Calculated properties

## α-quartz germanium dioxide, B_Ge, charge -1, atom: Ge with 4 O at 1.72 to 1.78 Å, 2.9 Å from the defect
r2SCAN meta-GGA results
Bader charge of Ge (ground state): 2.51 e
change in the Bader charge of Ge (from the perfect crystal): -0.01 e